Formula; Method; Remark; Forward activation barrier from the adsorbed reactant [eV]
dissociation step *Al(CH3)3Cl → *Al(CH3)2Cl + *CH3 on the (111) facet of Al3Sc terminated by both Al and Sc; optB88-vdW//rev-vdW-DF2; "the same calculation in rev-vdW-DF2 missed its lab check; an adsorbate has partly split"; 0.51
the reaction Ti(Cp)* → Ti* + (Cp)* on Si-terminated C54-TiSi2(111); RPBE//rev-vdW-DF2; -; 2.38